DFT results

Crystal	Space group	Case	Functional	Remark	Result
amorphous multicomponent oxide with In, Ga and Zn cations in a mole ratio of 1:2:1	-	Ga atom (bonded to 5 O; 3.79 Å from the defect) at an O vacancy (charge 0; the missing O was bonded to 3 Ga; nearest metals Ga at 1.6 Å, Ga at 1.6 Å, Ga at 2.4 Å, Ga at 3.2 Å and Zn at 3.4 Å)	HSE06 on r2SCAN geometries	such values missed their lab check; a learned potential made the glass	⁷¹Ga quadrupole coupling constant (C_Q) 10.2 MHz
a-Al$_{3}$O$_{3}$N	-	reaction Al-O + H2O → Al-OH + H-O of one molecule with one Al-O bond, for a single 1.85 Å bond selected for its low transition-state energy, attacked Al coordinated by 4 O and 1 N, leaving O by 3 Al at 132° and 139° to that bond	PBE0-D3(BJ) on r2SCAN+rVV10 geometries	barely checked against measurements; a learned potential made the glass; other bonds change too; probably about 0.2 eV too low, to judge by coupled cluster on molecules; the search is unsure in glasses with a metal; includes the molecule's move from another atom, where it may react more easily; a higher saddle may lie on the way	activation energy relative to the molecule's lowest-energy state next to the bond 0.16 eV
Cu	Fm$\bar{3}$m	glide on (111) with slip vector 1/6[11$\bar{2}$], normal strain of +3% across the plane (positive = tensile), σ$_{⊥}$ held at the resulting value and its work included	PBEsol on r2SCAN geometries	not checked against measurements	unstable stacking fault energy γ$_{usf}$ with relaxation only normal to the slip plane 149 mJ/m²; generalised stacking fault energy at complete slip, with relaxation restricted to the normal direction 36.6 mJ/m²
α-GaN	-	oxygen substitutional on nitrogen (O$_\text{N}$), net charge +1 per defect, number density 1 x 10^20/cm^3, scattering by free charge carriers excluded	PBEsol (partly with r2SCAN force constants) + T-matrix and Boltzmann transport	the same calculation in r2SCAN missed its lab check on dopants that give free carriers	average mass-only phonon-defect scattering rate at 1 THz 3.8e-05 ns⁻¹; average mass-only phonon-defect scattering rate at 1.5 THz 0.00019 ns⁻¹; average mass-only phonon-defect scattering rate at 2 THz 0.00060 ns⁻¹; average mass-only phonon-defect scattering rate at 3 THz 0.0030 ns⁻¹; average mass-only phonon-defect scattering rate at 4 THz 0.013 ns⁻¹; average mass-only phonon-defect scattering rate at 6 THz 0.016 ns⁻¹
4H-SiC	-	cobalt substitutional on silicon (Co$_\text{Si}$), polytype 4H, Si h-site, defect charge -2, spin 2S = 3, no carrier-phonon scattering, N$_{def}$ = 1×10²⁰ cm⁻³	PBEsol (partly with r2SCAN force constants) + T-matrix and Boltzmann transport	the same calculation in r2SCAN missed its lab check on dopants that give free carriers; the defect's scattering is probably a little low; leaves out scattering by the defect's spin or reorientation; from a small supercell, whose images affect the defect strongly	mean phonon-defect scattering rate at 2 THz (force-constant perturbation only) 0.078 ns⁻¹; mean phonon-defect scattering rate at 3 THz (force-constant perturbation only) 0.42 ns⁻¹; mean phonon-defect scattering rate at 4 THz (force-constant perturbation only) 1.5 ns⁻¹; mean phonon-defect scattering rate at 6 THz (force-constant perturbation only) 17 ns⁻¹; mean phonon-defect scattering rate at 8 THz (force-constant perturbation only) 120 ns⁻¹; mean phonon-defect scattering rate at 12 THz (force-constant perturbation only) 89 ns⁻¹
clean (110) surface of tungsten	-	reaction [S]* + HfCp2Me2 → Me* + [S]Hf(C5H5)2Me* (HfCp2Me2 = bis(cyclopentadienyl)dimethylhafnium) at a full inhibitor layer of butanethiol (bound by BuSH → C4H9* + S* + ½ H2; 2.7 per nm²), supercell area of 1.48 nm²	optB88-vdW//r2SCAN+rVV10	not checked against measurements; the separated products may be too high	ΔE, separated reactants → separated products 3.34 eV
SiOCH model surface of methylated a-SiO$_{2}$ (2.8 Si-CH$_{3}$/nm², 1.4 OH/nm²)	-	reaction pyrrole → NC4H4* + H* (by N-H scission, opening one of the surface's Si-O bonds), 1.45 nm² slab cell, gas phase at 10 Pa	transition-state theory on rev-vdW-DF2//r2SCAN+rVV10	this method missed its lab check on sticking probabilities; one patch of a glass that a learned potential made; the product can fall back, so it assumes a further step that takes 1 s; the slab may have a lower form; with estimated vibrations	lg(r$_{net}$ / s⁻¹) per site, competing pathways excluded, T = 150 °C -26.5; lg(r$_{net}$ / s⁻¹) per site, competing pathways excluded, T = 250 °C -24.0; lg(r$_{net}$ / s⁻¹) per site, competing pathways excluded, T = 350 °C -22.3; lg(r$_{net}$ / s⁻¹) per site, competing pathways excluded, T = 450 °C -21.1
CuAu-I ordered In$_{0.5}$Ga$_{0.5}$As	P$\bar{4}$m2	hydrogen interstitial defect (H$_\text{i}$), In and Ga in alternate (001) planes (the real alloy is mostly random), charge +1, Cs symmetry, local vibrational mode: the 2nd highest of 3, a bend or wag of H across its bond to As	DFT-r2SCAN	less sure, as it changed much in a smaller cell	fraction of the mode's kinetic energy localized on the defect's H atom 0.95; fraction of the mode's kinetic energy on one As atom 1.54 Å from the defect H atom 0.02; polar angle θ of the displacement relative to c (defect H) 39 °
monoclinic HfO$_{2}$	-	complex of a carbon substitutional on oxygen and a silicon substitutional on hafnium (C$_\text{O}$–Si$_\text{Hf}$), charge +1, spin 1/2, on the O site with 4 Hf at a mean 2.20 Å, about C1 symmetry, nucleus: O with 1 C at 1.44 Å and 3 Hf at 2.12 to 2.37 Å, 1.44 Å from the atom with the most spin	r2SCAN on HSE06 geometries	this charge is never the stable one; in a test radical the isotropic part was over 25% off the all-electron value	¹⁷O isotropic hyperfine coupling constant -25.9 MHz; oxygen-17 anisotropic hyperfine constant b, defined by A∥ = a + 2b -18.3 MHz
an isolated pair of neutral Rb and Ta atoms	-	lowest electronic state found, relative to the separate atoms	scalar-relativistic r2SCAN	not checked against measurements	interaction energy ΔE$_{int}$ at 0.35 Å 9177.5 eV; interaction energy ΔE$_{int}$ at 0.4 Å 6281.9 eV; interaction energy ΔE$_{int}$ at 0.45 Å 4433.2 eV; interaction energy ΔE$_{int}$ at 0.5 Å 3171.2 eV; interaction energy ΔE$_{int}$ at 0.6 Å 1659.2 eV; interaction energy ΔE$_{int}$ at 0.7 Å 935.6 eV
melt-quenched amorphous InGaZnO$_{4}$ (quench rate 3 K/ps)	-	O atom (bonded to 1 In, 1 Ga and 1 Zn; 2.75 Å from the defect) at an O vacancy holding two H (charge 0; as two H on metals; the missing O was bonded to 2 In, 1 Ga and 1 Zn; nearest metals Ga at 1.7 Å, Zn at 2.0 Å, In at 2.2 Å, In at 2.6 Å and Zn at 3.3 Å)	LAK on r2SCAN geometries	such values missed their lab check; a learned potential made the glass	¹⁷O quadrupole coupling C_Q (eQV_zz/h) 5.34 MHz
a single Co adatom at a B step (with a triangular microfacet) of Pt(111)	-	-	transition-state theory on RPBE with PBEsol's prefactor	the same calculation in r2SCAN+rVV10 missed its lab check on barriers	single-path rate of adatom descent at the step via the hopping mechanism at 25 °C 290000 s⁻¹; single-path rate of adatom descent at the step via the hopping mechanism at 100 °C 7.5e+06 s⁻¹; single-path rate of adatom descent at the step via the hopping mechanism at 250 °C 3e+08 s⁻¹; single-path rate of adatom descent at the step via the hopping mechanism at 400 °C 2.3e+09 s⁻¹